{"formula": "(102) tetragonal AgVF6 surface", "sg": "P4_2/mcm", "case": "F termination above F and F, from the bulk band edges", "xc": "HSE06", "ionization energy [eV]": 9.15}
{"formula": "La3YO6", "sg": "R-3", "case": "Zr on Y's site, site 3a at 0 0 0, in the growth that favours it most", "xc": "r2SCAN with HSE06 band edges", "remark": "further charges may be stable", "formation energy with Fermi level in mid gap [eV]": -1.66}
{"formula": "Ba3(BO3)As", "sg": "P63/mmc", "case": "F on O's site, in the growth that favours it most", "xc": "r2SCAN with HSE06 band edges", "formation energy with Fermi level in mid gap [eV]": 1.43}
{"formula": "(111) cubic Sc3InO surface", "sg": "Pm-3m", "case": "O termination above Sc3In and, on the other side, Sc3In termination above O", "xc": "r2SCAN", "mean surface energy [J/m²]": 1.26, "mean tensile surface stress averaged over directions [N/m]": 0.7}
{"formula": "PKU-5 (Al4B6O15)", "case": "interstitial B, in the growth that favours it most", "xc": "r2SCAN with HSE06 band edges", "remark": "further charges may be stable", "formation energy with Fermi level in mid gap [eV]": 3.69}
{"formula": "(011) ortho-II Ba4Y2Cu6O13 surface", "case": "Ba termination above CuO2 (out of CuO3) and Y", "xc": "r2SCAN", "work function [eV]": 2.77}
{"formula": "Sc3NiSi3", "sg": "C2/m", "case": "(20-1) surface, ending in Sc over ScSi", "xc": "r2SCAN", "surface energy [J/m2]": 1.26}
{"formula": "(110) monoclinic C4H8Cl2NpO3 surface", "sg": "C2/c", "case": "H (out of HC) termination above H, C, a half-occupied layer of H, a half-occupied layer of C, a half-occupied layer of H, C, O, C (out of HC) and O, from the bulk band edges", "xc": "r2SCAN+rVV10", "electron affinity [eV]": 4.71}